DFT results

formula & space group & functional & main component V$_{zz}$ of the EFG tensor at Te [×10²¹ V/m²] & electric field gradient asymmetry η at the tellurium nucleus \\
\hline
Ag4SbTe & P4/mmm & r2SCAN & 19.1 & 0.00 \\